Crystal	Space group	System	Functional	Remark	Result
In$_3$Al$_3$P$_5$As	P1	substitutional Si impurity at the In site (site 2 of 3), site fraction 1/6	DFT-LDA	doubtful	net spin magnetic moment per cell 0.000 Bohr magnetons; largest on-site spin moment 0.000 Bohr magnetons
KNa$_2$AsI$_6$	R3	substitutional Zn impurity at the As site, site fraction 1/4	r2SCAN meta-GGA	-	net spin magnetic moment per cell 1 Bohr magnetons; largest on-site spin moment 0.098 Bohr magnetons
ordered Mg$_{0.125}$Zn$_{0.875}$O	R3m	substitutional Ni impurity at the Zn site (site 4 of 7), site fraction 1/21	DFT (PBEsol)	doubtful: the moment doesn't fit the electron count, so bands are partly filled on this k-mesh	net spin magnetic moment per cell 2.125 Bohr magnetons; largest on-site spin moment 1.529 Bohr magnetons
orthorhombic magnesium germanium nitride	Pna2$_1$	substitutional Ag impurity at the Mg site, site fraction 1/8	DFT-LDA	-	net spin magnetic moment per cell 0.941 Bohr magnetons; largest on-site spin moment 0.239 Bohr magnetons
Bi2Sb2S3Te3	-	neutral Bi vacancy in a sheet, 20-atom cell	DFT (PBEsol)	doubtful	net spin magnetic moment per cell 0.367 Bohr magnetons; largest on-site spin moment 0.062 Bohr magnetons
Ag4CdGe2S7	Cc	P substituting for S (site 2 of 7), 1 in 14	r2SCAN meta-GGA	-	net spin magnetic moment per cell 1 Bohr magnetons; largest on-site spin moment 0.264 Bohr magnetons
Ti$_2$Pt$_2$InSb	I-42d	neutral Ti on the Pt site, calculated in a cell of 24 atoms	mBJ	-	net spin magnetic moment per cell 4 Bohr magnetons; largest on-site spin moment 1.209 Bohr magnetons
wurtzite-kesterite Ag$_2$ZnSiS$_4$	-	substitutional In impurity at the Zn site, site fraction 1/4	DFT (PBEsol)	doubtful: the moment doesn't fit the electron count, so bands are partly filled on this k-mesh	net spin magnetic moment per cell 0.792 Bohr magnetons; largest on-site spin moment 0.158 Bohr magnetons
HfGeO$_4$ (hafnium germanate)	P4/nbm	neutral Ge vacancy, calculated in a cell of 48 atoms	r2SCAN meta-GGA	-	net spin magnetic moment per cell 4 Bohr magnetons; largest on-site spin moment 0.787 Bohr magnetons
RhFeNi$_2$O$_6$	R3	neutral Fe on the Rh site, calculated in a cell of 40 atoms	r2SCAN+rVV10	-	net spin magnetic moment per cell 33 Bohr magnetons; largest on-site spin moment 3.962 Bohr magnetons
NaHgSe	C2/m	neutral Na-on-Hg antisite, 24-atom cell	r2SCAN+D3(BJ)	-	net spin magnetic moment per cell 1 Bohr magnetons; largest on-site spin moment 0.300 Bohr magnetons
ScIn$_5$N$_6$	P3m1	neutral In vacancy (site 5 of 5), calculated in a cell of 36 atoms	DFT (PBEsol)	-	net spin magnetic moment per cell 3 Bohr magnetons; largest on-site spin moment 0.479 Bohr magnetons
In6PAs4Sb	P3m1	Mg substituting for In (site 4 of 6), 1 in 18	r2SCAN+rVV10	doubtful: the moment doesn't fit the electron count, so bands are partly filled on this k-mesh	net spin magnetic moment per cell 0.550 Bohr magnetons; largest on-site spin moment 0.048 Bohr magnetons
ordered Sc$_{0.5}$In$_{0.25}$Al$_{0.25}$N	R3m	substitutional C impurity at the N site (next to 3 Al and 3 In), site fraction 1/16	r2SCAN meta-GGA	doubtful: the moment doesn't fit the electron count, so bands are partly filled on this k-mesh	net spin magnetic moment per cell 0.781 Bohr magnetons; largest on-site spin moment 0.304 Bohr magnetons
KNaWO2F4	P4/nmm	N substituting for O (site 1 of 2), 12.5% N	DFT (PBEsol)	-	net spin magnetic moment per cell 1 Bohr magnetons; largest on-site spin moment 0.480 Bohr magnetons
W2CrSe4Te2	P3m1	Bi substituting for Se (site 1 of 4), 1 in 16	rVV10	doubtful: the moment doesn't fit the electron count, so bands are partly filled on this k-mesh	net spin magnetic moment per cell 0.640 Bohr magnetons; largest on-site spin moment 1.687 Bohr magnetons
SrHfO3	R-3c	neutral Hf vacancy, 30-atom cell	HSE06 hybrid DFT	-	net spin magnetic moment per cell 4 Bohr magnetons
BaMnS$_2$O$_8$	R-3	neutral interstitial Cu atom, calculated in a cell of 36 atoms	r2SCAN meta-GGA	-	net spin magnetic moment per cell 14 Bohr magnetons; largest on-site spin moment 4.407 Bohr magnetons
3R-LaCuO$_2$	-	substitutional Gd impurity at the La site, site fraction 1/13	DD-r2SCANH	-	net spin magnetic moment per cell 7 Bohr magnetons; largest on-site spin moment 6.904 Bohr magnetons
ordered GaP$_{0.75}$As$_{0.25}$	R3m	neutral Ga vacancy (site 5 of 8), calculated in a cell of 48 atoms	r2SCAN+rVV10	doubtful	net spin magnetic moment per cell 0.976 Bohr magnetons
FeMn$_2$S$_4$	Cm	substitutional Zn impurity at the Mn site (6-fold site), site fraction 1/8	HSE12	-	net spin magnetic moment per cell 1.18 Bohr magnetons; largest on-site spin moment 4.157 Bohr magnetons
Sr$_4$GeS$_5$	I4	substitutional In impurity at the Sr site, site fraction 1/16	BLYP	-	net spin magnetic moment per cell 1 Bohr magnetons; largest on-site spin moment 0.369 Bohr magnetons
MnFe$_2$Al	I4/mmm	substitutional Au impurity at the Fe site, site fraction 1/16	DFT-LDA	doubtful: the moment doesn't fit the electron count, so bands are partly filled on this k-mesh	net spin magnetic moment per cell 2.007 Bohr magnetons; largest on-site spin moment 2.291 Bohr magnetons
BaMg$_2$FeH$_8$	P-3m1	neutral H vacancy (1-fold site), calculated in a cell of 36 atoms	r2SCAN+rVV10	-	net spin magnetic moment per cell 1 Bohr magnetons; largest on-site spin moment 0.418 Bohr magnetons